Computed values

hexagonal La2O3 (P-3m1), Ge on La's site next to Y on La's site, charge -3
functional: r2SCAN meta-GGA
remark: such values missed their lab check, which had only other elements
initial-state La 3d binding-energy shift from the perfect crystal (one atom 2.9 Å from the defect's centre): -0.19 eV
initial-state La 3d binding-energy shift from the perfect crystal (one atom 3.1 Å from the defect's centre): -0.53 eV
initial-state La 3d binding-energy shift from the perfect crystal (one atom 4.5 Å from the defect's centre): -0.67 eV
initial-state La 3d binding-energy shift from the perfect crystal (one atom 4.6 Å from the defect's centre): -0.56 eV
initial-state La 3d binding-energy shift from the perfect crystal (one atom 4.9 Å from the defect's centre): -0.01 eV
initial-state La 3d binding-energy shift from the perfect crystal (one atom 5.0 Å from the defect's centre): -0.40 eV